First-principles data

| Crystal | Symmetry | Case | Theory | Remark | Result |
|---|---|---|---|---|---|
| Ca5InSi2 | Fmmm | - | MS0 | - | density of states within about 0.4 eV of the Fermi level 0.544 states/eV per atom |
| CrO2Sn | R-3m | - | HISS | - | density of states within about 0.4 eV of the Fermi level 0.099 states/eV per atom; spin polarisation near the Fermi level -2.67 %; largest spin moment on one atom 2.660 μB |
| HfN7TiZr5 | Cm | oxygen-for-nitrogen substitution (site 6 of 7), site fraction 1/21 | DFT-HSE06 | - | density of states within about 0.4 eV of the Fermi level 0.291 states/eV per atom |
| α-tungsten monoboride | I41/amd | - | OFR2 | - | density of states within about 0.4 eV of the Fermi level 0.312 states/eV per atom |
| Heusler TiPd2Al | Fm-3m | Sc substituting for Ti, 1 in 8 | DFT-r2SCAN | - | density of states within about 0.4 eV of the Fermi level 0.657 states/eV per atom |
| AlMn3Te6 | P1 | - | BEEF-vdW | - | density of states within about 0.4 eV of the Fermi level 0.586 states/eV per atom; spin polarisation near the Fermi level -5.95 %; largest spin moment on one atom 3.491 μB |
| Fe6B2Si | Immm | neutral Si-on-B antisite (9-fold site), 36-atom cell | DFT-r2SCAN | - | density of states within about 0.4 eV of the Fermi level 0.648 states/eV per atom; spin polarisation near the Fermi level -37.71 %; net spin moment of the cell 46.69 μB; largest spin moment on one atom 2.326 μB |
| Hf2Se4Te2Ti | - | neutral vacant hafnium site (next to 3 Se and 3 Te) in a sheet, 27 atoms/cell | DFT-PBEsol | - | density of states within about 0.4 eV of the Fermi level 0.269 states/eV per atom |
| AuGaSnZr | Pmmm | zinc-for-gallium substitution, site fraction 1/8 | r2SCAN+D3(BJ) | - | density of states within about 0.4 eV of the Fermi level 0.384 states/eV per atom |
| MgSc2Au4Al | R-3m | neutral Sc vacancy, 32-atom cell | DFT-PBEsol | - | density of states within about 0.4 eV of the Fermi level 0.462 states/eV per atom |
| Au2Bi3InPd10 | Pmmm | - | DFT-r2SCAN | doubtful | density of states within about 0.4 eV of the Fermi level 0.544 states/eV per atom |
| LaNiO3 | R-3c | P substituting for Ni, 1 in 8 | DFT-PBEsol | - | density of states within about 0.4 eV of the Fermi level 0.299 states/eV per atom; spin polarisation near the Fermi level -21.11 %; net spin moment of the cell 3.513 μB; largest spin moment on one atom 0.980 μB |